{"formula": "bare (001) surface of C54-TiSi2", "case": "surface Ti atom (bonded to 7 Si, and to F and C of the adsorbate; level with the adsorbate-free surface's top heavy atom; one of 2 alike) beside intact adsorbed CF2, adsorbed at an areal density of 0.64/nm²", "xc": "r2SCAN+rVV10", "remark": "the thin slab distorts; the surface is metastable, as it has a lower form; at best metastable, as a reacted form is lower", "smallest bonded Ti–Si distance [Å]": 2.54, "largest bonded Ti–Si distance [Å]": 2.82, "d(Ti–F_ads) [Å]": 2.39, "d(Ti–C_ads) [Å]": 2.72}